MACE-MPA-0 (machine-learned potential) predicts that Al2Ru (space group Fddd) (under uniaxial strain of +1.5% in the [010] direction, other dimensions fixed) has an energy relative to the unstrained cell of 3.027 meV/atom and a uniaxial stress, positive in tension of 4.591 GPa.
hybrid DFT (HSE06) gives Cd2S4SeZn3 (space group Imm2) a calculated band gap of 2.35 eV.
DD-RSH-CAM gives MnPbSr2Te4 (space group P2/m) a net moment of 0.62 μB/atom.
hybrid DFT (HSE06) predicts that F3RbTa (space group Pm-3m) (biaxially strained by -0.75% in the (001) plane) (remark: without LO-TO splitting) has a top optical phonon of 444 cm-1.
SOGGA11 gives BeHSbSr (space group P3m1) ([0001] axis strained uniaxially by +1.5%) a volume of 20.5 Å³/atom.
DFT (r2SCAN) gives Hg2MnS2Se2Zn (space group P1) a volume of 24.7 Å³/atom.
DFT (LDA) predicts that In2Sc2Zr (space group I4/mmm) has a density of states within about 0.2 eV of the Fermi level of 1.103 states/eV per atom.
DFT (r2SCAN) predicts that tetragonal perovskite O3PbTi ([100] axis strained uniaxially by -2.4%) has a density of 7.593 g/cm³, a mean distance to the nearest neighbour of 1.985 Å, a shortest distance from Pb to its first shell of neighbours of 2.479 Å, a longest distance from Pb to its first shell of neighbours of 2.797 Å and a mean transverse strain of 2.103 %. When unstrained O3PbTi (P4mm) is measured, the density is 7.9 g/cm³ (single crystal).